Simulation summary

According to r2SCAN, the (11-21) surface of NdMgGa [P-62m] (ending in 2 Ga over 2 Nd) has an E_vac − E_F of 3.72 eV. According to r2SCAN, the (100) surface of SrLaRh4 [F-43m] (ending in half a plane of Sr over 2 Rh) has an E_vac − E_F of 3.02 eV. At the r2SCAN level, the (001) face of La₂Pt₃Ge [Pmm2] (La termination above Pt) shows an E_vac − E_F of 2.32 eV. According to r2SCAN, the (101) surface of MgIr4ZnGa2 [P4/mmm] (ending in 2 Ir over 2 Ga) has an E_vac − E_F of 5.09 eV. According to r2SCAN, the (011̄2) face of La₂Zn₁₇ [R3̄m] (3 Zn termination above 3 Zn and 2 Zn) has an E_vac − E_F of 4.09 eV. According to r2SCAN, the (11-20) surface of ScNiSn [P-62m] (ending in Sc over 3 Ni) has an E_vac − E_F of 3.78 eV. At the r2SCAN level, the (001) face of V₈O₁₅ [P1̄] (O termination above V₂O, O and O) shows an E_vac − E_F of 4.42 eV. According to r2SCAN, the (210) face of Al₃TiN₄ [Pm3̄m] (TiN (out of AlTiN₂) termination above Al₂N₂) has an E_vac − E_F of 2.77 eV. At the r2SCAN level, the (010) surface of Mn5Si [Cmmm] (ending in Si over Mn) shows an E_vac − E_F of 4.02 eV. According to r2SCAN, the (11-21) surface of CrRhAs [P-62m] (ending in RhAs over Cr) has an E_vac − E_F of 4.60 eV. At the r2SCAN level, the (110) face of Ti₄CN₃ [Pm3̄m] (half a layer of Ti₂N₂ termination above Ti₂CN) shows an E_vac − E_F of 2.85 eV. According to r2SCAN, the (100) face of L12 ScGa₃ [Pm3̄m] (ScGa termination above 2 Ga) has an E_vac − E_F of 3.50 eV.